First-principles data

At the PET-OMat-S (machine-learned potential) level, cubic Ag4GeSb3 (Pm-3m, #221) shows an elastic constant C11 of 105.7 GPa, an elastic constant C12 of 23.76 GPa, an elastic constant C44 of -2.04 GPa and a maximum zone-centre vibrational frequency of the computational cell of 132.3 1/cm. According to PET-MAD-S 1.6+D3(BJ) (machine-learned potential), trigonal Al2Ga3SbN3As3 (P31m, #157) (remark: doubtful: the cell is unstable against strain in DFT) has an elastic constant C11 of 137.7 GPa, an elastic constant C12 of 34.14 GPa, an elastic constant C13 of 62.34 GPa, an elastic constant C33 of 194.5 GPa and an elastic constant C44 of -105.1 GPa. According to MACE-MPA-0+D3(BJ) (machine-learned potential), tetragonal ZnAg2SiO4 (I-4, #82) (remark: doubtful: the cell is unstable against strain in DFT) has an elastic constant C11 of 119.0 GPa, an elastic constant C12 of 119.7 GPa, an elastic constant C13 of 92.36 GPa, an elastic constant C33 of 105.9 GPa and an elastic constant C44 of -13.52 GPa. According to SevenNet-0 (machine-learned potential), MgSc3Fe2 (P4/mmm) has an elastic constant C11 of 112.0 GPa, an elastic constant C12 of 69.93 GPa, an elastic constant C13 of 65.17 GPa, an elastic constant C33 of 88.58 GPa and an elastic constant C44 of -25.53 GPa. According to PET-MAD-S 1.6 (machine-learned potential), tetragonal GaCuPd (I4mm, #107) has an elastic constant C11 of 128.6 GPa, an elastic constant C12 of 131.2 GPa, an elastic constant C13 of 119.2 GPa, an elastic constant C33 of 183.4 GPa and an elastic constant C44 of 62.61 GPa. According to SevenNet-0 (machine-learned potential), tetragonal Au2BaSi (I41/amd, #141) has an elastic constant C11 of 73.73 GPa, an elastic constant C12 of 38.37 GPa, an elastic constant C13 of 61.20 GPa, an elastic constant C33 of 144.5 GPa and an elastic constant C44 of -7.12 GPa. According to SevenNet-l3i5 (machine-learned potential), ZrPtZnIn (F-43m) has an elastic constant C11 of 106.4 GPa, an elastic constant C12 of 110.8 GPa and an elastic constant C44 of 32.19 GPa.